First-principles data

PET-OMat-S (machine-learned potential) gives cubic Li3Bi an enthalpy of formation of -0.53 eV atom⁻¹. As measured, Li3Bi (Fm-3m) has a formation enthalpy of -55.5 kcal/mol (298 K).
DFT-PBEsol predicts that La3AlC (Pm-3m) has an enthalpy of formation of -0.17 eV atom⁻¹.
DFT-PBE predicts that PtNi3HfSi (P3m1) (remark: doubtful: it includes the strain energy of another functional's geometry) has an enthalpy of formation of -0.41 eV atom⁻¹.
rev-vdW-DF2 gives HfPtSi (F-43m) an enthalpy of formation of -0.99 eV atom⁻¹.
DFT-PBE gives Ti6BSn2 (P-62m) an enthalpy of formation of -0.42 eV atom⁻¹.
r2SCAN+D3(BJ) predicts that HfSn3S8 (P-4m2) has an enthalpy of formation of -0.68 eV atom⁻¹.
DFT-PBE gives RuAl2B6 (R-3m) an enthalpy of formation of -0.01 eV atom⁻¹.
optB88-vdW predicts that HfTiIr2Si4 (Pm) (remark: doubtful: it includes the strain energy of another functional's geometry) has an enthalpy of formation of -0.41 eV atom⁻¹.
DFT-PBEsol predicts that NiCo2Si3 (P4/mmm) has an enthalpy of formation of -0.49 eV atom⁻¹.
DFT-PBE predicts that Li5Co9As7 (P-6) has an enthalpy of formation of -0.39 eV atom⁻¹.
DFT-PBEsol predicts that MoAg (P4/nmm) has an enthalpy of formation of 0.42 eV atom⁻¹.
PET-OMat-S (machine-learned potential) gives Hf3V2CN4 (R-3m) an enthalpy of formation of -1.37 eV atom⁻¹.